| formula | case | method | remark | result |
|---|---|---|---|---|
| Cu(P(CH3)3)Cp adsorbed on Al-terminated θ-CuAl2(001) precovered with 6.6 CH3 per nm² | slab cell with a surface area of 1.83 nm² | optB88-vdW//rev-vdW-DF2 | the same calculation in rev-vdW-DF2 missed its lab check on clean surfaces; it binds differently on the clean surface | change in E_ads with respect to the pristine surface (positive = less strongly bound) 1.05 eV |
| diffusion of B along the Σ9 (221)[1-10] symmetric tilt grain boundary of fcc Rh | - | RPBE | the same calculation in r2SCAN missed its lab check | total activation energy for diffusion along [1-10] 0.34 eV; total activation energy for diffusion along [11-4] 2.18 eV; change in diffusion activation energy from bulk to boundary (direction of lowest activation energy) -1.70 eV; effective boundary activation energy with segregation, Qgb + E_seg, minus the bulk activation energy (lowest-Q direction) -2.62 eV |